1. rhombohedral PtNi in R-3m: DFT-PBEsol lowest zone-center optical phonon frequency (negative if imaginary) 134.8 cm⁻¹
2. Cs2La2ZnCdTe6 in Amm2: SevenNet-l3i5 (machine-learned potential) polycrystalline shear wave velocity 1.130 km/s, Debye temperature derived from elastic moduli 108.9 K